First-principles data

the tetragonal ZrSiO4(110)/cubic MgO(100) interface was studied in r2SCAN+rVV10 with HSE06 band edges, where its valence band discontinuity ΔE_v (positive if higher in ZrSiO4) equals -1.74 eV and its conduction band discontinuity ΔE_c (positive if higher in ZrSiO4) equals -1.94 eV.
Fm-3m SnTe(100) on P212121 ZnO2H2(101) was studied in r2SCAN+rVV10 with HSE06 band edges, where its valence band discontinuity ΔE_v (positive if higher in SnTe) equals 4.66 eV and its conduction band discontinuity ΔE_c (positive if higher in SnTe) equals -0.0118 eV.